{"compound": "LaSnSe", "space_group": "P4/nmm", "system": "(100) facet, 4.2 Å thick layer", "method": "LDA", "remark": "doubtful", "density of states within about 0.2 eV of the Fermi level [states/eV per atom]": 0.176}
{"compound": "Fe3Al2Si3", "space_group": "P-1", "system": "antimony substitutional on silicon (6-fold site), sublattice concentration 1/12", "method": "r2SCAN", "remark": "doubtful", "lattice constant a [Å]": 4.609, "lattice constant b [Å]": 6.326, "lattice constant c [Å]": 7.473, "mean distance from the doped site to its 6 nearest neighbours [Å]": 2.532, "change in volume per atom [%]": 3.190}